Computed values

[r²SCAN+rVV10] Mo3Co4ZnGe4 (I-42m): formation energy = -0.15 eV/atom
[revTPSS] MnB2 (P6/mmm): density = 5.66 g/cm³, states at Fermi level = 0.14 per eV per atom [experimental value: density 5.3 g/cm³ (hexagonal, 298 K)]
[r²SCAN+rVV10] Bi4Fe2O9 (R3): formation energy = -1.39 eV/atom
[r²SCAN] YGeRuO6 (P-31c): largest atomic moment = 1.56 μB, magnetisation = 0.00 T, lead of parallel spins over the best other order = -31 meV per magnetic atom
[r²SCAN] Cd3NiCr8S16 (P6_3mc): density = 4.20 g/cm³, cohesive energy = 3.93 eV/atom
[r²SCAN+rVV10] SiTe2Se2 (P31): formation energy = -0.23 eV/atom
[r²SCAN] LiIn3(210) slab (Pnma): surface energy = 0.34 J/m2
[r²SCAN+rVV10] Fe2HfSe4 (P4_122): volume = 22.2 Å³/atom